Computed values

* LaBi4CrV5W3O32 in P1, No. 1: r2SCAN+rVV10 K_0 65 GPa